## cubic LuSc₃S₄ (space group Pm3̄m, No. 221)
MACE-MPA-0 (machine-learned potential) results
formation energy from the elements: -1.87 eV atom⁻¹

## AsPTe₃, neutral V_P center in a sheet, 30-atom supercell
DFT (LDA) results
E_vac − E_F: 4.89 eV

## tetragonal Hf₃ZrO₈ (space group I4̄2m, No. 121)
PBE+rVV10L results
remark: doubtful: it includes the strain energy of another functional's geometry
mixing enthalpy with respect to P42/nmc HfO₂ and P42/nmc ZrO₂: 0.496 meV atom⁻¹

## orthorhombic Cd₂ZnSeSTe (space group Pmm2, No. 25), N_S center (next to 2 Cd and 2 Zn), sublattice concentration 1/4
DFT-PBE results
remark: doubtful
net spin magnetization integrated over the cell: 0.257 μB
largest single-site spin moment (m_max): 0.063 μB